Simulation summary

Within r2SCAN, an O atom (bonded to 1 Ga and 2 Zn; 3.03 Å from the defect) at an O vacancy holding one H (charge -1; as H on metal; the missing O was bonded to 1 In and 2 Zn; nearest metals Zn at 1.2 Å, In at 1.9 Å, Zn at 2.1 Å, Ga at 3.1 Å and Zn at 3.7 Å) in InGaZnO<sub>4</sub> (amorphous, low density, 5.53 g/cm³) (remark: not checked against measurements; a learned potential made the glass; metals trap two of the electrons, and in HSE06 such forms are almost never as stable as charge +1; includes a lasting rearrangement of the glass; without the cell's charged background, about 0.2 eV higher per unit of positive charge; with the core hole its sign may differ) is found to have an initial-state chemical shift of the O 1s binding energy from its mean in the defect-free film of -0.19 eV and a ΔE<sub>B</sub>(O 1s, initial state) with respect to the same site in the defect-free cell of 0.33 eV.